DFT results

rev-vdW-DF2//r2SCAN+rVV10 gives the reaction O-WF5* + tBuOH → O-WF4(OtBu)* + HF (co-reactant's ligand exchange; following O-H* + WF6 → O-WF5* + HF; the grafted W is bonded to one O of the surface) on α-cristobalite SiO$_{2}$(101) surface with 4.9 single silanol groups/nm² (A$_{cell}$ = 1.63 nm²) (remark: r2SCAN+rVV10 missed its lab check on barriers; a higher saddle may lie on the way) a forward barrier from the adsorbed state of 1.10 eV, a transition-state energy relative to the separated reactants of 0.16 eV and a reverse activation energy relative to the adsorbed products of 0.75 eV.